First-principles data

| Formula | Space group | Case | Theory | Remark | net μ_spin per cell [μB] | Maximum local spin moment [μB] |
|---|---|---|---|---|---|---|
| magnesium oxide | Fm3̄m, cubic | Hᵢ⁰, 54-atom simulation cell | PBEsol+D3(BJ) | - | 1 | 0.302 |
| InSc2AlN4 | P-4m2 | neutral Al vacancy, 32-atom cell | WC | doubtful: the moment doesn't fit the electron count, so bands are partly filled on this k-mesh | 0.872 | 0.176 |